First-principles data

HSE06 predicts that V_O–H complex near the a-Al2O3/a-InGaZnO4 interface (d_int = 0.4 Å (in a-Al2O3, from interface #2)) (remark: one site in one model) has a net spin moment of the cell at charge +1 of 0.00 Bohr magnetons, a shortest bond length of the H atom, to Al, charge state +1 of 1.655 Å and a q_IAO(H), charge state +1 of -0.25 e.